Mo(i) in GaN (charge +1, spin 1/2, about C3v symmetry, nucleus: Ga with 4 N at 1.93 to 1.95 Å, 3.78 Å from the atom with the most spin, mean of 3 alike) was studied in HSE06 (remark: the isotropic part lacks core polarization), where its principal ⁶⁹Ga hyperfine value (smallest in size) equals 24.4 MHz, its principal ⁶⁹Ga hyperfine value (middle in size) equals 24.7 MHz and its principal ⁶⁹Ga hyperfine value (largest in size) equals 29.9 MHz.